GaIn3Co2Y4 in #8 / PET-OMat-S (machine-learned potential) (remark: doubtful: the cell and its end members may not have kept one structure) / energy relative to the composition-weighted average of Y2CoGa2 and Y2CoIn2 in their C2/m forms 12.63 meV atom⁻¹